DFT results

When Mo2 N5 W3 (No. 187) (-0.8% uniaxial strain along [11-20]) is calculated with LDA, the density of electronic states g(E) within roughly 0.2 eV on either side of the Fermi level is 0.542 states/eV per atom.
We ran GGA-PBEsol on Al3 C3 In1 (No. 187) and found that its density of electronic states g(E) within roughly 0.2 eV on either side of the Fermi level is 0.272 states/eV per atom.
We ran GGA-PBE on Ge1 Sn1 (No. 69) (+1.5% shear strain between [010] and [100]) and found that its density of electronic states g(E) within roughly 0.2 eV on either side of the Fermi level is 0.404 states/eV per atom, its ΔE vs. the undeformed cell is 0.571 meV atom⁻¹ and its stress in shear is 0.447 GPa.
When C15 ZrMn2 is calculated with WC, the density of electronic states g(E) within roughly 0.2 eV on either side of the Fermi level is 1.117 states/eV per atom, the spin polarization around the Fermi energy is 39.43 % and the maximum site-projected spin moment is 0.831 Bohr magnetons.
When As5 Bi3 (No. 160) (at 1 GPa) is calculated with GGA-PBEsol (remark: doubtful), the density of electronic states g(E) within roughly 0.2 eV on either side of the Fermi level is 0.087 states/eV per atom.
When C1 Ge3 Si4 (No. 215) (+3% biaxial strain in the (111) plane, other dimensions held) is calculated with GGA-PBE (remark: doubtful), the density of electronic states g(E) within roughly 0.2 eV on either side of the Fermi level is 0.060 states/eV per atom.
When AgCu2Al (F-43m) is calculated with GGA-PBEsol, the density of electronic states g(E) within roughly 0.2 eV on either side of the Fermi level is 0.263 states/eV per atom and the ⟨vF⟩ is 12.50 10⁵ m/s.
When Si2 Ta1 Ti1 (No. 47) is calculated with GGA-PBEsol, the density of electronic states g(E) within roughly 0.2 eV on either side of the Fermi level is 0.558 states/eV per atom and the ⟨vF⟩ is 4.952 10⁵ m/s.
When a two-dimensional (2D) nanosheet of Hf1 Se3 Te1 Zr1 (+0.5% biaxial strain in its plane) is calculated with GGA-PBEsol (remark: doubtful), the density of electronic states g(E) within roughly 0.2 eV on either side of the Fermi level is 0.121 states/eV per atom.
We ran LAK on purple gold (AuAl2) and found that its density of electronic states g(E) within roughly 0.2 eV on either side of the Fermi level is 0.292 states/eV per atom and its ⟨vF⟩ is 11.33 10⁵ m/s.
We ran GGA-PBEsol on Ca2 Nb1 O6 Sn1 (No. 87) and found that its density of electronic states g(E) within roughly 0.2 eV on either side of the Fermi level is 0.312 states/eV per atom.
When Al2 Ni1 Ta1 (No. 139) (at 4.5 GPa) is calculated with GGA-PBE, the density of electronic states g(E) within roughly 0.2 eV on either side of the Fermi level is 0.774 states/eV per atom and the ⟨vF⟩ is 2.772 10⁵ m/s.